Simulation summary

Task: estimate the DLPNO-CCSD(T)/CBS//B3LYP-D4 plus ωB97M-V/SMD solvation result for the breaking of the silicon-silicon bond in SiH₂F-SiH₃ (a molecular model of silicon) by the NH₂O⁻ ion in water (associative attack at 1 molar etchant, with 3 more water molecules included explicitly) (remark: this method missed its lab check; rough, as its top isn't a saddle).
Answer: Gibbs energy of activation at 25 °C taken as the largest increase from the reactants or any preceding minimum on or off the reaction path 76.3 kJ/mol and common logarithm of the transition-state theory (TST) rate per bond per second in 1 molar etchant at 25 °C -0.6

Q: What does dielectric-dependent r²SCAN hybrid on r²SCAN geometries give for Zn substituting for Ga at an undissociated basal screw dislocation in gallium mononitride (GaN) [P6₃mc] (Burgers vector 1/3⟨11-20⟩, line along ⟨11-20⟩, core structure: shuffle set, in the middle of a six-membered ring, one defect per 12.7 Å of line) (remark: the same calculation in r2SCAN missed its lab check in Si)?
A: The segregation energy to the dislocation for charge state -1, sign chosen so that positive means attraction is 0.54 eV.